{"formula": "HfZrTi2O8", "sg": "Pm", "xc": "r2SCAN", "remark": "doubtful: it includes the strain energy of another functional's geometry", "formation energy per atom [eV per atom]": -3.44}
{"formula": "GaAlNSb", "sg": "P3m1", "xc": "r2SCAN", "formation energy per atom [eV per atom]": -0.12}
{"formula": "WMoCSi", "sg": "Pmm2", "xc": "PET-OMAD-S (machine-learned potential)", "formation energy per atom [eV per atom]": -0.07}
{"formula": "RuIrGeSi", "sg": "P21", "xc": "WC", "remark": "doubtful: it includes the strain energy of another functional's geometry", "formation energy per atom [eV per atom]": -0.40}
{"formula": "cubic PbTiO3", "sg": "Pm-3m", "case": "starting from the Pm-3m structure", "expt.": "PbTiO3 (P4mm): formation enthalpy = -1195 kJ/mol (298 K)", "xc": "TPSS", "remark": "doubtful: it includes the strain energy of another functional's geometry", "formation energy per atom [eV per atom]": -2.36}
{"formula": "Ga4NPAs2", "sg": "R3m", "xc": "LDA", "remark": "doubtful: it includes the strain energy of another functional's geometry", "formation energy per atom [eV per atom]": -0.28}
{"formula": "K2AgLuCl6", "sg": "Fm-3m", "xc": "PBE", "formation energy per atom [eV per atom]": -1.83}
{"formula": "La3InC", "sg": "Pm-3m", "xc": "PBEsol", "formation energy per atom [eV per atom]": -0.32}